Simulation summary

formula & symmetry & functional & formation energy from the elements [eV per atom] & lab value \\
\hline
β-Ta2H & C222 & r²SCAN & -0.19 & Ta2H (phase not stated): formation enthalpy -32.6 kJ/mol (single crystal, 298 K) \\
GeSb$_3$Te$_5$I & R3m & r2SCAN+D4 & -0.15 & - \\
ScCuZnGa & F$\bar{4}$3m & r²SCAN & -0.35 & - \\
V$_2$MoP & P4$_2$/mmc & r²SCAN & -0.56 & - \\
SrCdSi & P4/nmm & rev-vdW-DF2 & -0.35 & - \\
Tl$_3$AsTe$_3$ & R3m & r2SCAN+rVV10 & -0.14 & - \\
KLi$_2$BO$_3$ & Amm2 & r²SCAN & -2.24 & - \\
Li$_2$PdNbO$_2$ & P$\bar{6}$m2 & r²SCAN & -1.83 & - \\